formula, system, functional, remark, result
TiF4 adsorbed on Al-terminated Al3Ti(110) precovered with 17.1 H per nm², simulation cell of 1.4 nm² in the surface plane, rev-vdW-DF2, this method missed its lab check on clean surfaces; the search may have missed a lower arrangement of the layer, "adsorption energy, with more negative values meaning stronger binding -1.00 eV"
RuO4 adsorbed on Ru/Si-terminated CsCl-type RuSi(110) precovered with 16.5 Ru per nm², simulation cell of 0.97 nm² in the surface plane, RPBE//rev-vdW-DF2, the same calculation in rev-vdW-DF2 missed its lab check on clean surfaces; the surface itself rearranges; it may split as it lands, "adsorption energy, with more negative values meaning stronger binding -5.35 eV; change in adsorption energy relative to the clean surface (positive = weaker binding) -2.20 eV"
SiMe4 adsorbed on bare In0.5Ga0.5As(110), molecularly adsorbed at 0.69 per nm², RPBE-D3//r2SCAN+rVV10, the same calculation in r2SCAN+rVV10 missed its lab check; the alloy is an ordered stand-in, Ead (negative values indicate attraction to the surface) -0.41 eV
Ru(tmm)(CO)3 adsorbed on Al/Ru-terminated RuAl(110), tmm: trimethylenemethane, optB88-vdW//rev-vdW-DF2, "the same calculation in rev-vdW-DF2 missed its lab check; a pose with a barely broken bond is lower; some starts fell apart, so it may be short-lived", "adsorption energy, with more negative values meaning stronger binding -2.90 eV; formation energy relative to Ru(s), CH4(g), H2O(g) and H2(g) 7.04 eV"
Al(CH3)2F adsorbed on Al-terminated Ni2Al3(10-11), -, r2SCAN+rVV10//rev-vdW-DF2, the same calculation in rev-vdW-DF2 missed its lab check, "adsorption energy, with more negative values meaning stronger binding -1.87 eV; formation energy relative to Al(s), CH4(g), HF(g) and H2(g) -1.86 eV"
adsorbed SiH3CH3 on the silicon-terminated (111) surface of CoSi2 already bearing 6.3 CH2CHCH2 per square nanometer, simulation cell of 1.12 nm² in the surface plane, rev-vdW-DF2, this method missed its lab check on clean surfaces; the surface itself rearranges; the search may have missed a lower arrangement of the layer, "adsorption energy, with more negative values meaning stronger binding -0.34 eV; change in adsorption energy relative to the clean surface (positive = weaker binding) -0.06 eV"
BCl3 on the As-dimer-terminated GaAs(100)-(2×2) surface with one H on each dimer, molecularly adsorbed at 0.78 per nm², r2SCAN+rVV10, not checked against measurements, Ead (negative values indicate attraction to the surface) -0.73 eV
acetic acid adsorbed on bare monoclinic ZrO2(001), molecularly adsorbed at 0.93 per nm², r2SCAN+rVV10, "the surface is metastable, as it has a lower form; a bond of the surface opens", Ead (negative values indicate attraction to the surface) -2.75 eV
SiH2Cl2 adsorbed on the F-precovered Si-terminated C54-TiSi2(111) surface (15.4 F/nm²), simulation cell of 1.36 nm² in the surface plane, r2SCAN+rVV10//rev-vdW-DF2, the same calculation in rev-vdW-DF2 missed its lab check on clean surfaces; the surface itself rearranges; the layer rearranges into a lower form than its reference; may include a further rebuilding of the surface, "adsorption energy, with more negative values meaning stronger binding -0.39 eV"
AlH(CH3)2 on the Al/Co-terminated (110) surface of CoAl at an initial CH2CHCH2 coverage of 3.3 nm⁻², simulation cell of 0.91 nm² in the surface plane, optB88-vdW//rev-vdW-DF2, the same calculation in rev-vdW-DF2 missed its lab check on clean surfaces, "adsorption energy, with more negative values meaning stronger binding -2.34 eV"
TaBr5 adsorbed on Si-terminated TaSi2(10-12) precovered with 6.5 Br per nm², simulation cell of 1.53 nm² in the surface plane, r2SCAN+rVV10//rev-vdW-DF2, the same calculation in rev-vdW-DF2 missed its lab check on clean surfaces, "adsorption energy, with more negative values meaning stronger binding -0.55 eV"
HCOOH adsorbed on Rh(111) precovered with 1.9 acac per nm², "1.57 nm² cell, acac: acetylacetonate", optB88-vdW//rev-vdW-DF2, the same calculation in rev-vdW-DF2 missed its lab check on clean surfaces, "adsorption energy, with more negative values meaning stronger binding -0.88 eV"
"F2/fluorinated rutile-TiO2(110) (F_t 5.2 nm⁻², F_br 5.2 nm⁻²)", molecularly adsorbed at 0.87 per nm², RPBE-D3//r2SCAN+rVV10, "not checked against measurements; depends on the slab's thickness; the surface is metastable, as it has a lower form; at best metastable, as a reacted form is lower in r2SCAN+rVV10", Ead (negative values indicate attraction to the surface) -0.06 eV
CH3NCH2 adsorbed on Si-terminated NbSi2(10-12) precovered with 5.9 N per nm², simulation cell of 1.53 nm² in the surface plane, rev-vdW-DF2, this method missed its lab check on clean surfaces; the surface itself rearranges; the layer rearranges into a lower form than its reference, "adsorption energy, with more negative values meaning stronger binding -2.08 eV; change in adsorption energy relative to the clean surface (positive = weaker binding) -0.23 eV"
NO adsorbed on the Ru(0001) surface precovered with 5.9 × 10^14 Cl atoms/cm², simulation cell of 1.02 nm² in the surface plane, RPBE//rev-vdW-DF2, the same calculation in rev-vdW-DF2 missed its lab check on clean surfaces, "adsorption energy, with more negative values meaning stronger binding -2.15 eV; change in adsorption energy relative to the clean surface (positive = weaker binding) 0.03 eV"
Al(C2H5)I2 adsorbed on Al/Cu-terminated η2-CuAl(001) (axes b < c < a), -, RPBE//rev-vdW-DF2, the same calculation in rev-vdW-DF2 missed its lab check, "adsorption energy, with more negative values meaning stronger binding -1.28 eV; formation energy relative to Al(s), CH4(g), HI(g) and H2(g) -1.60 eV"
CH3* on Si-terminated tetragonal WSi2(112) with F* preadsorbed at 16.9 nm⁻², simulation cell of 1.24 nm² in the surface plane, RPBE//rev-vdW-DF2, the same calculation in rev-vdW-DF2 missed its lab check on clean surfaces; the surface itself rearranges; the layer has a lower arrangement that the search missed; may include a further rebuilding of the surface, "adsorption energy, with more negative values meaning stronger binding -1.23 eV"
Cl atom on the mixed Ni/Si-terminated NiSi(111) surface carrying 7.8 extra Ni per nm², simulation cell of 1.16 nm² in the surface plane, RPBE//rev-vdW-DF2, the same calculation in rev-vdW-DF2 missed its lab check on clean surfaces, "adsorption energy, with more negative values meaning stronger binding -3.51 eV; change in adsorption energy relative to the clean surface (positive = weaker binding) -0.07 eV"
MoF5 adsorbed on Mo(110) precovered with 10.7 NH per nm², 1.12 nm² cell, optB88-vdW//rev-vdW-DF2, "the same calculation in rev-vdW-DF2 missed its lab check on clean surfaces; the layer rearranges into a higher form than its reference, and a lower one may exist; an adsorbed state may be short-lived; it may split as it lands", "adsorption energy, with more negative values meaning stronger binding -2.66 eV; change in adsorption energy relative to the clean surface (positive = weaker binding) 1.42 eV"
MoO2Br2 adsorbed on Si-terminated Mo3Si(110) precovered with 7.4 Cl per nm², simulation cell of 1.35 nm² in the surface plane, rev-vdW-DF2, "this method missed its lab check on clean surfaces; the layer rearranges into a higher form than its reference, and a lower one may exist", "adsorption energy, with more negative values meaning stronger binding -1.29 eV"
H2 adsorbed on Ni-terminated δ-Ni2Si(100) (axes b < a < c) precovered with 2.9 PF3 per nm², 1.05 nm² cell, RPBE//rev-vdW-DF2, the same calculation in rev-vdW-DF2 missed its lab check on clean surfaces, "adsorption energy, with more negative values meaning stronger binding -0.30 eV; change in adsorption energy relative to the clean surface (positive = weaker binding) 0.08 eV"
atomic Cl on mixed-terminated (Al/Rh) RhAl(110) pre-dosed with 6.9 Cl per nm², simulation cell of 1.01 nm² in the surface plane, optB88-vdW//rev-vdW-DF2, the same calculation in rev-vdW-DF2 missed its lab check on clean surfaces, "adsorption energy, with more negative values meaning stronger binding -3.18 eV; change in adsorption energy relative to the clean surface (positive = weaker binding) 0.32 eV"
Al(C2H5)3 adsorbed on Al-terminated Al3Ta(110) precovered with 15.1 F per nm², simulation cell of 1.4 nm² in the surface plane, r2SCAN+rVV10//rev-vdW-DF2, the same calculation in rev-vdW-DF2 missed its lab check on clean surfaces; the surface itself rearranges; the layer has a lower arrangement that the search missed; the search may have missed a lower arrangement of the layer; may include a further rebuilding of the surface, "adsorption energy, with more negative values meaning stronger binding -1.13 eV"
CH4/Ge(100)-(2×1) with SH and H on opposite ends of each dimer and every SH on the same side of the row, molecularly adsorbed at 0.78 per nm², ωB97M-V//r2SCAN+rVV10, not checked against measurements, Ead (negative values indicate attraction to the surface) -0.16 eV